Formula & Symmetry & System & Method & Acceptor level above the VBM [eV] & Deepest defect transition level, from the nearer of the VBM and CBM [eV] \\
\hline
monoclinic ZnBeGe$_2$N$_4$ & Pc & Ga at the Ge position & r2SCAN, against HSE06's band edges & 0.70 & 0.70 \\